Formula; Space group; System; experimental value; Functional; Calculated smallest valence-to-conduction band gap at the same k-point [eV]
AlB7As8; P-6m2; -; -; HSE06@PBE; 1.001
B3 ZnO; -; biaxial ε∥ = -1.5%, (110) plane; unstrained ZnO (zinc blende, F-43m): band gap = 3.27 eV; PBE0@PBE; 3.168
BTeCl; -; sheet; -; GLLB-SC; 3.498
MgHg2BeS4; #156; -; -; HSE06@PBE; 1.190
ordered K0.5Na0.5HS; #6; -; -; GW (G0W0@LDA); 4.930
GeSi2N4; #11; biaxial ε∥ = -3.6%, (001) plane; -; DFT (PBEsol); 3.702
tetragonal HfO2; -; biaxial ε∥ = -1%, (001) plane; unstrained HfO2 (phase not stated): smallest direct gap = 5.9 eV; GW (G0W0@PBE); 6.434
ordered Sc0.8Al0.2N; #12; -; -; DFT (PBE); 1.336
cubic PbTiO3; #221; P = 5 GPa; -; PBE+SOC; 1.550
ordered InGa0.5Al0.5O3; #8; -; -; HSE06@PBE; 3.381
B3 AlAs; -; -; smallest direct gap = 2.9 eV (300 K); GLLB-SC; 3.123
InF3; #221; -; InF3 (R-3c): band gap = 8.2 eV; GW (G0W0@PBE); 7.657